Compound & Symmetry & Method & Result \\
\hline
IrLa$_2$B$_{10}$ & Pbam & DFT (r2SCAN) & electric field gradient (EFG) V$_{zz}$ at lanthanum nuclei 6.13 ×10²¹ V/m²; η$_Q$(La) 0.06; La NQCC (absolute value) 30.5 MHz; highest pure quadrupole resonance frequency of lanthanum 6.54 MHz \\
La6Sb2Te3Se & C2/m & r²SCAN+rVV10 & electric field gradient (EFG) V$_{zz}$ at antimony nuclei 1.26 ×10²¹ V/m²; η$_Q$(Sb) 0.64; Sb NQCC (absolute value) 16.5 MHz; highest pure quadrupole resonance frequency of antimony 4.63 MHz; electric field gradient (EFG) V$_{zz}$ at selenium nuclei -1.84 ×10²¹ V/m²; η$_Q$(Se) 0.01 \\
AgRuLa$_2$ & P2/m & DFT (r2SCAN) & electric field gradient (EFG) V$_{zz}$ at lanthanum nuclei 8.29 ×10²¹ V/m²; η$_Q$(La) 0.28; La NQCC (absolute value) 41.3 MHz; highest pure quadrupole resonance frequency of lanthanum 8.78 MHz; electric field gradient (EFG) V$_{zz}$ at ruthenium nuclei -10.9 ×10²¹ V/m²; η$_Q$(Ru) 0.22 \\
HfNb4In & Cmmm & DFT (r2SCAN) & electric field gradient (EFG) V$_{zz}$ at hafnium nuclei -30.5 ×10²¹ V/m²; η$_Q$(Hf) 0.20; Hf NQCC (absolute value) 2482 MHz; highest pure quadrupole resonance frequency of hafnium 530 MHz; electric field gradient (EFG) V$_{zz}$ at indium nuclei -3.71 ×10²¹ V/m²; η$_Q$(In) 0.87 \\
C15H10ClNOS2 & P-1 & r²SCAN+rVV10 & electric field gradient (EFG) V$_{zz}$ at oxygen nuclei -15.0 ×10²¹ V/m²; η$_Q$(O) 0.06; O NQCC (absolute value) 9.26 MHz; highest pure quadrupole resonance frequency of oxygen 2.78 MHz; electric field gradient (EFG) V$_{zz}$ at nitrogen nuclei -8.23 ×10²¹ V/m²; η$_Q$(N) 0.19 \\
Ga$_2$CuPt$_2$MnTi$_2$ & P-4m2 & DFT (r2SCAN) & electric field gradient (EFG) V$_{zz}$ at titanium nuclei -0.93 ×10²¹ V/m²; η$_Q$(Ti) 0.54; Ti NQCC (absolute value) 5.52 MHz; highest pure quadrupole resonance frequency of titanium 1.15 MHz; electric field gradient (EFG) V$_{zz}$ at manganese nuclei -0.29 ×10²¹ V/m²; η$_Q$(Mn) 0.00 \\
AgTl$_4$K$_3$Cl$_8$ & R-3m & r²SCAN+rVV10 & electric field gradient (EFG) V$_{zz}$ at potassium nuclei 0.68 ×10²¹ V/m²; η$_Q$(K) 0.78; K NQCC (absolute value) 0.996 MHz; highest pure quadrupole resonance frequency of potassium 0.545 MHz; electric field gradient (EFG) V$_{zz}$ at silver nuclei -0.049 ×10²¹ V/m²; η$_Q$(Ag) 0.51 \\
C13H13ClCuN2O2 & P-1 & r²SCAN+rVV10 & electric field gradient (EFG) V$_{zz}$ at copper nuclei -3.95 ×10²¹ V/m²; η$_Q$(Cu) 0.92; Cu NQCC (absolute value) 21.0 MHz; highest pure quadrupole resonance frequency of copper 11.9 MHz; electric field gradient (EFG) V$_{zz}$ at chlorine nuclei 12.5 ×10²¹ V/m²; η$_Q$(Cl) 0.26 \\